First-principles data

HSE06 on r²SCAN geometries gives an O atom (bonded to 3 In at 2.06 to 2.13 Å) in In2O3 in the amorphous phase (quenched sample no. 6, free of defects) (remark: such values missed their lab check; a learned potential made the glass) a ¹⁷O NMR quadrupolar coupling parameter C_Q of 3.50 MHz. HSE06-D3(BJ)//r²SCAN+rVV10 gives the reaction SiHCl* → SiH* + Cl* (decomposition of an adsorbed fragment; the group's Cl moves to a surface Si atom that is two bonds from its site) bridging the two atoms of one dimer (Si and Si) on Si0.5Ge0.5(001)-(2×1) at the Si in-plane lattice parameter (ε = −2.0%), otherwise clean (2.36 nm² supercell) (remark: not checked against measurements; one random arrangement of the alloy) a ΔE_rxn of 0.10 eV. r²SCAN predicts that Si at the Σ19 (331)[1-10] symmetric tilt grain boundary in fcc Cu (substituting on the most compressed Cu site, one solute atom per 1.11 nm²) (remark: this method missed its lab check) has a segregation energy ΔE_seg from a bulk Cu substitutional site (negative if bound) of 0.01 eV. dielectric-dependent range-separated hybrid r²SCAN predicts that Cr_W point defect in suspended monolayer 2H-WTe2 (remark: the defect holds the carrier little better than the perfect sheet does; such values missed their lab check) has a trap level Et − Ev (1−/2−) of 2.05 eV, a trap depth Ec − Et (1−/2−) of -0.15 eV and a defect level ε(-1/-2) with respect to the vacuum level of -3.15 eV. r²SCAN gives H at an interstitial site in amorphous In-Mg-Zn oxide (In:Mg:Zn = 3:1:2 at. ratio) (charge state q = +1, hydroxyl with r(O–In) = 2.14, 2.22 Å, r(O–Mg) = 2.36 Å and r(H···O) = 1.56 Å to the next O) (remark: a learned potential made the glass; this method's wavenumbers just missed their lab check) a harmonic O–H stretch wavenumber of 2697 cm⁻¹, a bond length d(O-H) of 1.018 Å and a Bader atomic charge of H of 0.63 e. GGA-PBEsol predicts that the band of the symmetric C-H stretch of CH2 bonded to C and O (the lower in wavenumber of 2 such; one mode per cell) at the reacting site after the step O-HfCl3* + glycol → O-HfCl2(OCH2CH2OH)* + HCl (earlier: HfCl4 binds at O-H and loses Cl as HCl) on hydroxylated (101) face of α-cristobalite SiO2 with 4.9 OH nm⁻² present as single silanols (1.6 nm² surface cell) (remark: not checked against measurements; another conformer than in r2SCAN+rVV10; the product may have lower forms; rough, from few k-points) has a sum of the two in-plane components of the infrared intensity per cell of 90 km/mol. rev-vdW-DF2 gives the sublimation Mg2(NiPr2)2(tBu)2(s) → Mg2(NiPr2)2(tBu)2(g) (molecular solid, space group: P21/c, formula units per primitive cell: 4) (remark: this method missed its lab check on differences between like compounds; this functional's sublimation energies depend on the pseudopotentials) an energy of sublimation in the static-lattice approximation of 136.5 kJ/mol, a sublimation enthalpy at 298 K, estimated as the static lattice energy magnitude minus 2RT of 131.5 kJ/mol, an energy required to separate the crystal into isolated molecules frozen at their crystal geometry of 143.2 kJ/mol and a conformational energy change from the in-crystal to the relaxed gas-phase geometry of -6.8 kJ/mol. GGA-PBEsol predicts that diffusion of the pair of substitutional Si and a vacancy on Cu sites along the (211) twin boundary in θ-CuAl2 (remark: not checked against measurements; a path might leave an antisite behind; a lower path may exist) has a barrier height for diffusive migration along [01-1] of 1.63 eV, a migration barrier in the plane, perpendicular to [01-1] of 1.63 eV, a lowest activation energy for migration along the boundary minus that in the bulk of 0.60 eV and a migration barrier in the easiest direction minus the bulk's, plus the segregation energy of 0.09 eV.